{"compound": "AuAlTe2", "space_group": "I-42d", "method": "r²SCAN+rVV10", "compression modulus [GPa]": 59}
{"compound": "Ti4Al3Bi", "space_group": "P4/nmm", "method": "r²SCAN+rVV10", "shear elastic modulus [GPa]": 39, "Young's modulus E [GPa]": 98}
{"compound": "pyrochlore-type PbTcO3", "method": "r2SCAN", "shear elastic modulus [GPa]": 77, "Young's modulus E [GPa]": 200}
{"compound": "Li6CdGe3Te2Se4S4", "space_group": "C2", "method": "HSE06", "calculated minimum direct band gap [eV]": 2.80, "calculated E_g (with SOC) [eV]": 2.67}
{"compound": "ZrSn2", "space_group": "Fddd", "method": "HSE06", "density [g/cm^3]": 8.07, "formation energy ΔE_cp relative to the most competing phases [meV atom⁻¹]": -72}
{"compound": "AlGe2As", "space_group": "Pmm2, orthorhombic", "method": "G0W0 from r²SCAN (with r²SCAN's spin-orbit coupling added)", "calculated minimum direct band gap (G0W0+SOC) [eV]": 1.24, "calculated offset of the smallest direct gap above the band gap in G0W0 with SOC [eV]": 0.20}
{"compound": "La4SeSI4", "space_group": "R-3m", "method": "optB86b-vdW", "magnetic moment per atom [μB/atom]": 0.00}
{"compound": "HoNi4In", "space_group": "Cmmm", "method": "r2SCAN", "compression modulus [GPa]": 144}